First-principles data

We ran r²SCAN+rVV10 on one He atom in amorphous Y2Si2O7 (at one cell's bottleneck, in a ring of 3 Y, 1 Si and 4 O atoms, centred 1.77 Å from the nearest atom of the undisturbed glass, closest contact He to O 2.12 Å) (remark: a learned potential made the glass; bonds of the glass change) and found that its hopping distance for the barrier crossing is 4.5 Å, its maximum host-atom displacement between the endpoints of the migration step is 0.2 Å, its ΔE‡ for that one hop from the shallower to the deeper site (coarser settings) is 0.63 eV and its saddle-point energy of that single hop relative to its lower-energy endpoint (lower-precision settings) is 0.82 eV.
We ran r²SCAN+rVV10 on one NO molecule in hydrogenated amorphous silicon carbide (SiC:H) with 42% H (modelled as Si40C44H60) (at one cell's bottleneck, centred 1.84 Å from the nearest atom of the undisturbed glass, closest contact N to H 1.84 Å) (remark: the glass is a bond-switching model; the search can miss sites where the gas takes an electron or reacts; for the intact gas, which may also react with the glass) and found that its hopping distance for the barrier crossing is 1.6 Å, its maximum host-atom displacement between the endpoints of the migration step is 1.6 Å, its ΔE‡ for that one hop from the shallower to the deeper site (coarser settings) is 1.03 eV and its saddle-point energy of that single hop relative to its lower-energy endpoint (lower-precision settings) is 1.41 eV.
We ran r²SCAN+rVV10 on one H2 molecule in non-crystalline Na2Si2O5 (at one cell's bottleneck, in a ring of 2 Na, 4 Si and 6 O atoms, centred 2.25 Å from the nearest atom of the undisturbed glass, closest contact H to O 2.10 Å) (remark: a learned potential made the glass; one of the path's saddles is unconfirmed, so the barrier may be too low) and found that its hopping distance for the barrier crossing is 3.8 Å, its maximum host-atom displacement between the endpoints of the migration step is 0.2 Å, its ΔE‡ for that one hop from the shallower to the deeper site (coarser settings) is 0.29 eV and its saddle-point energy of that single hop relative to its lower-energy endpoint (lower-precision settings) is 0.31 eV.
When one Xe atom in amorphous H12Si108 (a-Si:H, 10 at.% H) (at one cell's bottleneck, in a ring of 11 Si atoms, centred 2.19 Å from the nearest atom of the undisturbed glass, closest contact Xe to Si 2.90 Å) is calculated with r²SCAN+rVV10 (remark: a learned potential made the glass; bonds of the glass change; a lower path may be missing), the hopping distance for the barrier crossing is 3.3 Å, the maximum host-atom displacement between the endpoints of the migration step is 1.7 Å, the ΔE‡ for that one hop from the shallower to the deeper site (coarser settings) is 1.32 eV and the saddle-point energy of that single hop relative to its lower-energy endpoint (lower-precision settings) is 1.88 eV.
When one He atom in amorphous In2O3 (at one cell's bottleneck, in a ring of 3 In and 3 O atoms, centred 1.82 Å from the nearest atom of the undisturbed glass, closest contact He to O 2.03 Å) is calculated with r²SCAN+rVV10 (remark: a learned potential made the glass), the hopping distance for the barrier crossing is 7.5 Å, the maximum host-atom displacement between the endpoints of the migration step is 0.1 Å, the ΔE‡ for that one hop from the shallower to the deeper site (coarser settings) is 1.60 eV and the saddle-point energy of that single hop relative to its lower-energy endpoint (lower-precision settings) is 1.74 eV.
When one H2 molecule in non-crystalline MgAl2O4 (at one cell's bottleneck, in a ring of 4 Al and 4 O atoms, centred 1.66 Å from the nearest atom of the undisturbed glass, closest contact H to O 1.93 Å) is calculated with r²SCAN+rVV10 (remark: a learned potential made the glass; bonds of the glass change; a lower path may be missing), the hopping distance for the barrier crossing is 4.2 Å, the maximum host-atom displacement between the endpoints of the migration step is 0.3 Å, the ΔE‡ for that one hop from the shallower to the deeper site (coarser settings) is 1.14 eV and the saddle-point energy of that single hop relative to its lower-energy endpoint (lower-precision settings) is 1.20 eV.
We ran r²SCAN+rVV10 on one HCl molecule in SiO2 glass of ordinary density modelled by the bond-switching method (at one cell's bottleneck, in a ring of 7 Si and 7 O atoms, centred 2.13 Å from the nearest atom of the undisturbed glass, closest contact H to O 1.65 Å) (remark: the glass is a bond-switching model) and found that its hopping distance for the barrier crossing is 5.5 Å, its maximum host-atom displacement between the endpoints of the migration step is 0.2 Å, its ΔE‡ for that one hop from the shallower to the deeper site (coarser settings) is 1.66 eV and its saddle-point energy of that single hop relative to its lower-energy endpoint (lower-precision settings) is 1.85 eV.
We ran r²SCAN+rVV10 on one He atom in non-crystalline CaMgSi2O6 (at one cell's bottleneck, in a ring of 2 Mg, 3 Si and 5 O atoms, centred 1.86 Å from the nearest atom of the undisturbed glass, closest contact He to O 2.12 Å) (remark: a learned potential made the glass) and found that its hopping distance for the barrier crossing is 5.2 Å, its maximum host-atom displacement between the endpoints of the migration step is 0.2 Å, its ΔE‡ for that one hop from the shallower to the deeper site (coarser settings) is 0.87 eV and its saddle-point energy of that single hop relative to its lower-energy endpoint (lower-precision settings) is 0.96 eV.